## Sc12GaAl3 in P4/mmm, neutral Sc vacancy (site 4 of 5), 32-atom cell
PBEsol results
density of states within about 0.4 eV of the Fermi level: 1.242 states/eV per atom

## Ir$_{3}$Si in I4/mcm, no. 140, substitutional Pd impurity at the Ir site (13-fold site), 1 out of 24
r²SCAN+SOC results
density of states within about 0.4 eV of the Fermi level: 0.552 states/eV per atom

## SnGe$_{13}$ in P1, no. 1, neutral interstitial Ge, 28-atom supercell
HSE06 results
density of states within about 0.4 eV of the Fermi level: 0.112 states/eV per atom

## Cr$_{3}$Si in Pm$\bar{3}$n, no. 223, substitutional Na impurity at the Si site, 1 out of 8
HSE06 results
density of states within about 0.4 eV of the Fermi level: 0.511 states/eV per atom

## RhNiP in P4/nmm, no. 129, substitutional Al impurity at the Ni site, 1 out of 8
PBEsol results
density of states within about 0.4 eV of the Fermi level: 0.336 states/eV per atom

## MgRh$_{2}$In in Fm$\bar{3}$m, no. 225, substitutional Pt impurity at the Rh site, 1 out of 16
r²SCAN+rVV10 results
density of states within about 0.4 eV of the Fermi level: 0.303 states/eV per atom

## Sc$_{3}$Ni$_{2}$Ga in P4/mmm, no. 123, substitutional Cu impurity at the Ni site, 1 out of 8
LDA results
density of states within about 0.4 eV of the Fermi level: 0.685 states/eV per atom

## ZrVTe$_{4}$, 2D form
r²SCAN+rVV10 results
density of states within about 0.4 eV of the Fermi level: 0.456 states/eV per atom
spin polarisation near the Fermi level: 58.39 %
largest spin moment on one atom: 1.824 μB

## Pt$_{2}$Ni$_{3}$ in R$\bar{3}$m, no. 166, substitutional Co impurity at the Pt site, 1 out of 14
PBEsol results
density of states within about 0.4 eV of the Fermi level: 1.421 states/eV per atom
spin polarisation near the Fermi level: -57.29 %
net spin moment of the cell: 20.09 μB
largest spin moment on one atom: 1.821 μB

## fluorite-type PtIn$_{2}$, substitutional Si impurity at the Pt site, with 6.25% silicon
r2SCAN results
remark: doubtful
density of states within about 0.4 eV of the Fermi level: 0.338 states/eV per atom

## Ba$_{5}$Sr$_{4}$ in I4/mmm, no. 139, neutral Sr monovacancy, 27-atom supercell
OFR2 results
density of states within about 0.4 eV of the Fermi level: 1.563 states/eV per atom

## NbRuAu in Cmcm, no. 63, neutral Au antisite on the Nb site, 36-atom supercell
PBEsol results
density of states within about 0.4 eV of the Fermi level: 0.539 states/eV per atom

## Cu$_{2}$ZnSnSe$_{3}$Te in Cm, no. 8
r²SCAN+rVV10 results
density of states within about 0.4 eV of the Fermi level: 0.126 states/eV per atom

## Rh$_{3}$Bi$_{2}$S$_{2}$ in R$\bar{3}$m, no. 166, substitutional Al impurity at the Rh site, 1 out of 12
vdW-DF3-opt2 results
density of states within about 0.4 eV of the Fermi level: 0.459 states/eV per atom

## Fe3Co in Cmmm
r2SCAN results
density of states within about 0.4 eV of the Fermi level: 0.449 states/eV per atom
spin polarisation near the Fermi level: -40.88 %
largest spin moment on one atom: 2.873 μB

## ZnCu$_{3}$Sn$_{3}$SiP$_{8}$ in C2, no. 5
r2SCAN results
density of states within about 0.4 eV of the Fermi level: 0.420 states/eV per atom
energy of mixing from Zn4Sn3SiP8 and Cu4Sn3SiP8 in the C2 structure: 13.46 meV/atom

## Mg$_{3}$Y$_{4}$Co$_{2}$ in P2/m, no. 10
PBEsol results
density of states within about 0.4 eV of the Fermi level: 0.924 states/eV per atom

## Hf$_{2}$Ti$_{2}$CN$_{3}$ in P4/mmm, no. 123, substitutional S impurity at the C site, 1 out of 4
LDA results
density of states within about 0.4 eV of the Fermi level: 0.392 states/eV per atom

## BaO2F in R3m
MS-B86bl results
density of states within about 0.4 eV of the Fermi level: 0.852 states/eV per atom

## NbMo3SSe7 in P3m1, Sb substituting for S, 1 in 4
rVV10 results
density of states within about 0.4 eV of the Fermi level: 0.328 states/eV per atom

## Ba$_{2}$ZnGa$_{3}$Al$_{4}$ in P$\bar{4}$m2, no. 115
HSE06 results
density of states within about 0.4 eV of the Fermi level: 0.244 states/eV per atom

## CoPtNi$_{2}$ in P4/mmm, no. 123, substitutional Fe impurity at the Ni site, with 25% iron
r2SCAN results
density of states within about 0.4 eV of the Fermi level: 0.861 states/eV per atom
spin polarisation near the Fermi level: -68.05 %
net spin moment of the cell: 10.06 μB
largest spin moment on one atom: 3.134 μB

## CaZnIn in Pnma, no. 62
optB88-vdW results
density of states within about 0.4 eV of the Fermi level: 0.433 states/eV per atom

## Ti$_{4}$GeC$_{2}$P in P$\bar{6}$m2, no. 187, neutral Ti monovacancy (site 2 of 2), 32-atom supercell
HSE06 results
density of states within about 0.4 eV of the Fermi level: 0.338 states/eV per atom